Computed values

| compound | symmetry | functional | result |
|---|---|---|---|
| KCoNp₂S₄ | Cmcm | DFT-r2SCAN | minimum Co–S interatomic distance 2.27 Å; minimum Np–S interatomic distance 2.74 Å; minimum K–S interatomic distance 3.15 Å |
| Cs4CdZnSn2 | C2/m | DFT-r2SCAN | r2SCAN band gap without spin-orbit coupling 0.65 eV |
| C₁₈H₁₄FNO₄ | P2₁ | r2SCAN+rVV10 | EFG tensor eigenvalue Vzz for N -7.21 ×10²¹ V/m²; N-site field-gradient asymmetry parameter 0.11; magnitude of the N quadrupole coupling constant 3.57 MHz; highest zero-field quadrupole resonance frequency of the N nuclei 2.77 MHz; EFG tensor eigenvalue Vzz for F 27.3 ×10²¹ V/m²; F-site field-gradient asymmetry parameter 0.17 |
| C₁₂H₂₃NO₆ | P1 | r2SCAN+rVV10 shifted to the HSE06 gap | n at 589 nm along the indicatrix axis 41° from the crystallographic c axis 1.52; n at 589 nm along the indicatrix axis 54° from the crystallographic c axis 1.57; index of refraction at 45° to the b-axis for a wavelength of 589 nm 1.60 |